{"compound": "Zr", "space_group": "P63/mmc", "system": "Ag on Zr's site at the I2 stacking fault on (0001)", "method": "DFT-r2SCAN", "distance from Ag to its nearest atom (on the site nearest the fault plane) [Å]": 3.175, "distance from Ag to its nearest atom (far from the fault) [Å]": 3.144, "relaxation volume (far from the fault) [Å³]": -7.7}
{"compound": "amorphous HfO2 with an unpassivated surface", "system": "reaction Hf(CF3COO)2* + CF3COOH(g) → Hf(CF3COO)3* + H* (on O) at a top Hf atom (originally bonded to 5 O), in-plane supercell area: 1.19 nm2", "method": "RPBE//r2SCAN+rVV10", "remark": "not checked against measurements; a state may be metastable; one patch of a glass that a learned potential made", "reaction energy of the ligand's uptake [eV]": 0.20}
{"compound": "slab model of the monoclinic Hf0.5Zr0.5O2 (100) surface (P21/c, free-standing, 8 cation layers)", "system": "Hf and Zr ordered on alternating planes, unpassivated", "method": "r2SCAN+rVV10", "remark": "this method missed its lab check", "change from the bulk in the spacing between cation layers 1 and 2 (counted from the surface, mean of both faces) [%]": -2.1, "change from the bulk in the spacing between cation layers 2 and 3 (counted from the surface, mean of both faces) [%]": 0.2, "change from the bulk in the spacing between cation layers 3 and 4 (counted from the surface, mean of both faces) [%]": -0.1, "change from the bulk in the spacing between cation layers 4 and 5 (counted from the surface, mean of both faces) [%]": 0.1}
{"compound": "elementary step Si2H6(ads) + I(ads) → SiH3SiH2(ads) + HI(ads) on the Si-terminated (10-12) surface of TaSi2", "method": "harmonic transition-state theory on optB88-vdW//rev-vdW-DF2", "remark": "the same calculation in rev-vdW-DF2 missed its lab check on barriers", "log10 of the backward rate constant in s⁻¹ (300 °C, per site at unit coverages)": 12.8}
{"compound": "gaseous La(iPrCp)", "system": "name: (isopropylcyclopentadienyl)lanthanum", "method": "r2SCAN-D4//ωB97X-D3(BJ)", "remark": "not checked against measurements", "anion vertical detachment energy [eV]": 0.62}
{"compound": "hydroxylated m-ZrO2(-111) surface (4.5 bridging OH/nm²)", "system": "tetrakis(dimethylamido)hafnium adsorbed on a full inhibitor layer of butanal (bound by butanal + H* → C4H9O*; 3.0 per nm²), less one molecule per cell,, 1.33 nm² periodic slab model", "method": "transition-state theory on HSE06-D3(BJ)//r2SCAN+rVV10", "remark": "not checked against measurements; with estimated vibrations", "Arrhenius activation energy of molecular desorption (250 °C) [eV]": 2.13, "log10 of the rate constant of molecular desorption in s⁻¹ (150 °C)": -0.3, "log10 of the rate constant of molecular desorption in s⁻¹ (250 °C)": 4.6, "log10 of the rate constant of molecular desorption in s⁻¹ (350 °C)": 7.9}
{"compound": "MoCl2 on Mo(321)", "method": "RPBE//rev-vdW-DF2", "remark": "the same calculation in rev-vdW-DF2 missed its lab check; some starts fell apart, so it may be short-lived", "formation energy (against Mo(s), HCl(g) and H2(g)) [eV]": -3.04}
{"compound": "bare TiN(100)", "system": "Si atom (bonded to 3 Cl, and to Ti of the surface) of intact adsorbed Si2Cl6, coverage 0.86 per nm²", "method": "RPBE ΔSCF on r2SCAN+rVV10 geometries", "remark": "its lab check passed, but had no case like this; partly dissociated, with a bond stretched by over 18%", "core-level Si 2p3/2 binding energy (from the Fermi level, calibrated to one measured line) [eV]": 101.61}
{"compound": "gallium nitride (GaN)", "system": "N-on-Ga antisite defect (NGa), charge +1, spin 1/2, about C3v symmetry, nucleus: N with 1 N at 1.45 Å and 3 Ga at 2.04 to 2.14 Å, 1.45 Å from the atom with the most spin, mean of 3 alike", "method": "r2SCAN on HSE06 geometries", "remark": "in a test radical the isotropic part was over 25% off the all-electron value", "isotropic ¹⁴N hyperfine coupling a [MHz]": 4.21, "axial ¹⁴N hyperfine coupling b (A∥ = a + 2b) [MHz]": 3.21}
{"compound": "gaseous AsH2(NHtBu)", "system": "name: (tert-butylamino)arsine", "method": "ωB97M-V//ωB97X-D3(BJ)", "remark": "not checked against measurements; the ion is at best metastable", "adiabatic ionization energy [eV]": 7.91}
{"compound": "S in place of one Ru atom in the top plane of the stepped Ru(10-15) surface", "method": "BEEF-vdW on rescaled rev-vdW-DF2 geometries", "remark": "the same calculation in rev-vdW-DF2 missed its lab check on pure metals", "substitution energy (S taken from gaseous H2S minus H2, Ru returned to solid Ru) [eV]": -1.85, "segregation energy (from the like site 3.9 Å deep, negative if this site is favored) [eV]": -3.74}
{"compound": "InGaZnO4 in a low-density amorphous state at 4.75 g/cm³", "system": "Ga atom (bonded to 4 O; 3.71 Å from the defect) at interstitial H (charge -1; as H on metal; nearest metals In at 1.7 Å, Zn at 3.2 Å, Ga at 3.4 Å, Ga at 3.7 Å and Zn at 3.8 Å)", "method": "LAK on r2SCAN geometries", "remark": "such values missed their lab check; a learned potential made the glass; usually not the lowest form at this charge", "quadrupole coupling C_Q of ⁷¹Ga [MHz]": 23.5}
{"compound": "an O vacancy near the interface of amorphous HfO2 on amorphous In2O3", "system": "2.4 Å into the amorphous In2O3 from interface 1", "method": "DFT-HSE06", "remark": "one site in one model; shallow levels aren't counted; a lower structure may be missing", "stable charge across the gap of amorphous In2O3 [e]": 2}
{"compound": "gas-phase dissociative electron attachment e⁻ + AlH2(NMe3) → AlH2⁻ + NMe3", "method": "r2SCAN-D4//ωB97X-D3(BJ)", "remark": "not checked against measurements", "thermochemical threshold energy at 0 K [eV]": 0.30}
{"compound": "gas-phase dissociative ionization e⁻ + GeMe3 → GeMe2⁺ + CH3 + 2 e⁻", "method": "B2GP-PLYP-D3(BJ)//ωB97X-D3(BJ)", "remark": "not checked against measurements", "thermochemical threshold energy at 0 K [eV]": 9.85}
{"compound": "clean copper (111) surface", "system": "reaction SiH3(NiPr2) → C6H16NSi* + H* (by C-H scission; SiH3(NiPr2) = (diisopropylamino)silane) at a full inhibitor layer of butanethiol (bound by BuSH → C4H9S* + ½ H2; 6.1 per nm²), 1.48 nm² periodic slab model", "method": "optB88-vdW//r2SCAN+rVV10", "remark": "not checked against measurements; a surface atom is drawn up, over an unknown barrier; from a constrained structure, not a true saddle", "transition-state energy (relative to the separated reactants) [eV]": 4.16, "activation barrier (from the adsorbed state) [eV]": 4.71, "shift of the transition-state energy by the inhibitor (inhibited less uninhibited surface, each at its best site) [eV]": 3.74}